We ran PET-OMAD-S (machine-learned potential) on KPt2S3 (R-3m) and found that its formation energy per atom is -0.72 eV atom⁻¹. When RbNaMgF4 (P4/mmm) is calculated with SevenNet-0 (machine-learned potential) (remark: without LO-TO splitting), the highest phonon wavenumber at q = 0 (without LO–TO splitting) is 486 cm-1.